DFT results

## NbS2Br2 (C2/m), sheet, 2 layers
rVV10 results
ionization energy: 5.67 eV

## HfS2Br2 (C2/m), sheet, 1 layer
rev-vdW-DF2 results
ionization energy: 6.29 eV